Simulation summary

Formula  Symmetry  Case  Theory  Result
Ac<sub>2</sub>FeN<sub>3</sub>  #71  Ru atom occupying a Fe lattice site, 1 in every 6 substituted  r2SCAN  total spin moment m<sub>s</sub> of the cell 2 μ_B; maximum local spin moment 2.483 μ_B
GeO<sub>2</sub>(001) surface  #12  10.5 Å thick  SCAN+rVV10  ionization potential (IP) 8.8 eV
BeZnSe<sub>2</sub>  #115  -  HSE06  calculated largest spacing between adjacent energy levels near the Fermi level 3.523 eV; calculated gap between the highest occupied and lowest unoccupied levels 3.523 eV
ScTiPd<sub>3</sub>Au<sub>4</sub>  #8  -  r2SCAN  avg. distance from Sc to its 12 NNs 2.871 angstrom; avg. distance from Ti to its 12 NNs 2.828 angstrom